At the r2SCAN level, tetragonal NiRuIr6 (#123) shows a single-crystal elastic constant C11 of 567 GPa, a single-crystal elastic constant C12 of 233 GPa, a single-crystal elastic constant C13 of 234 GPa, a single-crystal elastic constant C33 of 560 GPa, a single-crystal elastic constant C44 of 238 GPa and a single-crystal elastic constant C66 of 267 GPa.

According to r²SCAN+rVV10, triclinic C22H28N2O4 (#2) has a nitrogen electric field gradient (V_zz) of -7.24 ×10²¹ V/m², a (V_xx − V_yy)/V_zz at the N site of 0.07, an abs(C_Q) for N of 3.58 MHz and a highest N NQR frequency of 2.75 MHz.